DFT results

Crystal	Space group	System	Functional	Remark	Result	observed
GeSi3Sn2	#156	-	GFN1-xTB (tight binding)	-	elastic constant C44 23.04 GPa	-
NbNiSi	#216	-	WC	-	density of states within about 0.2 eV of the Fermi level 0.962 states/eV per atom; mean Fermi velocity 3.048 10⁵ m/s	-
O6Pb2ScTa	#38	neutral O-site vacancy (V_O) (next to 1 Ta), 30-atom simulation cell	PBE0	-	calculated widest gap near the Fermi level 1.877 eV; calculated gap between filled and empty levels 1.693 eV	-
3C-SiC	F-43m	(110) surface, 4.6 Å film, hydrogen-capped	HSE06@PBE	-	electron affinity 2.14 eV	-
Cu3KO2	#166	neutral O-site vacancy (V_O), 24-atom simulation cell	DFT-PBEsol	-	mean outward shift of the defect site's first shell of neighbours -0.247 Å; largest shift of a host atom 0.652 Å	-
InGaP2	Pm	neutral Ga vacancy (site 3 of 3), 24-atom cell, from the pure elements	DFT-PBEsol	doubtful	defect formation energy 4.01 eV	-
NiGa2S4	-	sheet	DFT-r2SCAN	-	largest spin moment on one atom 1.392 μB	-
cadmium germanium nitride	#156	-	PET-OMat-S (machine-learned potential)	-	lowest optical phonon at the zone centre (negative if imaginary) 88.52 cm⁻¹	-
Ga2NP	P3m1	(11-20) surface, 7.1 Å film	vdW-DF2	doubtful: it includes the strain energy of another functional's geometry	surface energy 0.35 J/m²	-
As2Ga6In6P9Sb	#6	-	DFT (LDA)	doubtful: it includes the strain energy of another functional's geometry	energy of mixing from In2Ga2P3As and In2Ga2P3Sb in the Pmm2 structure 2.302 meV/atom	-
TaNbW2Se8	Pmm2	-	optB88-vdW	-	density of states within about 0.4 eV of the Fermi level 0.384 states/eV per atom	-
scandium(III) nitride	-	(001) surface slab, ≈11-Å-thick layer	DFT-PBE	-	lattice constant a 3.189 Å; mean distance to the nearest neighbour 2.204 Å; height between the outermost atoms 8.919 Å	-
MoS4Ti	#187	N atom occupying a S lattice site (N_S) (next to 3 Ti), 1 out of 16	PBE+D3(BJ)	-	lattice constant a 3.223 Å; lattice constant c 11.91 Å; mean distance from the doped site to its 3 nearest neighbours 1.919 Å; change in volume per atom 0.586 %	-
SnGeSeTe	R3m	(11-20) surface, 8.3 Å film	DFT (LDA)	-	surface energy 0.39 J/m²	-
AlBiGaSb	#160	-	DFT-PBE	-	lattice constant a 4.472 Å; lattice constant c 21.95 Å	-
ZnSiPAs	R3m	(11-20) surface, 3.8 Å film	PET-OMat-S (machine-learned potential)	-	surface energy 0.49 J/m²	-
TaPtS4	-	sheet	WC	doubtful	density of states within about 0.4 eV of the Fermi level 0.454 states/eV per atom	-
HfSe4Sn	#12	nanosheet, 1-layer-thick film	PBE+D3(BJ)	-	mean distance to the nearest neighbour 2.691 Å; height between the outermost atoms 3.209 Å; lattice constant a 3.713 Å; lattice constant b 6.692 Å	-
CN3Ti4	#123	-	DFT (LDA)	-	calculated band gap 0.00 eV	-
MoSi2-type CuHf2	#139	(001) slab, 22.3 Å slab	DFT-PBEsol	-	density of states within about 0.2 eV of the Fermi level 1.161 states/eV per atom	-
rock-salt NaCl	Fm-3m	(110) surface, 4.0 Å film	HSEsol	-	calculated smallest direct gap 5.782 eV	bulk NaCl (Fm-3m): band gap = 9.0 eV (approximate, optical absorption)
Ge2Si3Sn	#156	Al atom occupying a Si lattice site (Al_Si) (next to 3 Si and 1 Sn), 1 out of 12	DFT-r2SCAN	doubtful: it includes the strain energy of another functional's geometry	substitution energy -0.04 eV	-
ordered In0.2Ga0.8Sb	#160	(11-20) slab, 6.6 Å slab	DFT-PBE	-	ionization potential 4.56 eV	-
ordered Sn0.25Si0.75	#42	-	DFT-PBEsol	-	bulk modulus 69 GPa	-
wurtzite ZnO	P63mc	(10-10) surface, 11.2 Å film	HSE06@PBE	-	calculated band gap 2.56 eV	bulk ZnO (adamantine, P63mc): band gap = 3.3 eV (300 K)
AlAs2Ga2Sb	#156	Cd atom occupying an Al lattice site (Cd_Al), 1 out of 4	DFT (LDA)	-	calculated gap between filled and empty levels 0.000 eV	-
Ge2HfO8Zr	#82	Si atom occupying a Ge lattice site (Si_Ge) (site 1 of 2), 1 out of 4	DFT-PBE	-	lattice constant a 4.867 Å; lattice constant c 10.63 Å; mean distance from the doped site to its 4 nearest neighbours 1.681 Å; change in volume per atom -1.522 %	-
half-Heusler CuMgSn	-	-	AM05	-	density of states within about 0.4 eV of the Fermi level 0.326 states/eV per atom	-
SSeSn	#109	(110) slab, 7.9 Å slab	DFT-r2SCAN	doubtful: it includes the strain energy of another functional's geometry	surface energy 0.32 J/m²	-
WPtNi	Imm2	-	DFT-PBE	doubtful: it includes the strain energy of another functional's geometry	energy of formation -0.22 eV per atom	-
Pb6SSe3Te2	#6	neutral Se-on-Pb antisite defect (Se_Pb) (site 6 of 6), 24-atom supercell, referenced to the pure elements	DFT-PBEsol	-	defect formation energy 2.19 eV	-
Hf3SSe5	R3	sheet, 1 layer	r2SCAN+D3(BJ)	-	energy of formation -1.54 eV per atom	-